Simulation summary

| formula | space group | case | theory | remark | result |
|---|---|---|---|---|---|
| PtP₂ | #15 | - | PET-OMat-S (machine-learned potential) | - | formation energy -0.6 eV atom⁻¹ |
| KLaAsCl | #160 | - | PET-OMAD-S (machine-learned potential) | - | cell volume per atom 31 Å3/atom |
| GaAlNP | #25 | - | DFT (PBEsol) | - | θ_D from elastic constants 544.9 K |
| B2 TaMo | - | (111) biaxial strain, ε = +1.5% | vdW-DF-cx | without LO-TO splitting | highest optical phonon frequency at Γ 232 cm-1 |
| SnMoS₄ | #187 | (0001) biaxial strain, ε = +0.75% | PET-MAD-S 1.6+D3(BJ) (machine-learned potential) | without LO-TO splitting | highest optical phonon frequency at Γ 408 cm-1 |
| In₂GaAlO₆ | #8 | - | DFT (PBE) | - | theoretical E_g^dir 2.219 eV |
| RbFeF4 | P4/mmm | +3% biaxial strain in the (001) plane | DFT (r2SCAN) | doubtful | E(ε) − E(0) 13.30 meV per atom |
| AgPtMnF6 | Cc | - | PBE+U | - | cell length a 5.490 Å; unit-cell edge length b 10.14 Å; unit-cell parameter c 9.451 Å; cell angle beta (conventional cell) 90.10 degrees |
| SrHfP₂ | #166 | at a pressure of 2 GPa | DFT-LDA | - | density of states N(E) averaged over approximately E_F ± 0.2 eV 0.160 states/eV per atom; mean Fermi speed 6.327 10⁵ m/s |
| Cd₃S₂Te | #156 | - | DFT-LDA | - | G_H 14.65 GPa; VRH-averaged elastic modulus E 40.89 GPa; C11 88.65 GPa; C12 54.56 GPa; C13 49.17 GPa; C33 102.0 GPa |
| Pd₃Zn₃Al₂ | #25 | at a pressure of 3 GPa | DFT (PBE) | - | longest Pd–X distance (X = first-shell neighbor) 2.847 Å; ΔV/V -2.292 % |
| B2PN | P-4m2 | - | PET-OMAD-S (machine-learned potential) | - | compression modulus 224 GPa |
| GeSi₂N₄ | #122 | - | DFT (r2SCAN) | without LO-TO splitting | highest optical phonon frequency at Γ 943 cm-1 |
| WMo₃Te₈ | #44 | - | rVV10 | - | min. optical phonon freq. at Γ (imag. as negative) 22.28 cm-1 |
| CsScMo₂O₈ | #164 | uniaxial strain ∥ [11̄00]: -1% | HSEsol | - | theoretical E_g^dir 5.079 eV |
| Sn₂SeTe | #187 | - | DFT (PBE) | - | crystallographic density D_x 6.004 g/cc; mean nearest-neighbour distance 3.106 Å; cell length a 4.302 Å; unit-cell parameter c 7.660 Å; average nearest-neighbor distance at the 8-coordinate Sn site 3.311 Å |